With HSE06, we obtain for F on O's site in amorphous InGaZnO4 (cooled at 3 K/ps) (at an O site originally bonded to Zn at 1.97 Å, In at 2.10 Å, In at 2.27 Å, In at 2.45 Å) (remark: a learned potential made the glass; not checked against measurements; one site in one model) an O-vacancy filling reaction energy vs. ½F<sub>2</sub> (q<sub>empty</sub> = 0, q<sub>filled</sub> = +1, E<sub>F</sub> at CBM, favorable below zero) of -4.65 eV and an O-vacancy filling reaction energy vs. ½F<sub>2</sub> (q<sub>empty</sub> = +2, q<sub>filled</sub> = +1, E<sub>F</sub> at CBM, favorable below zero) of -4.60 eV.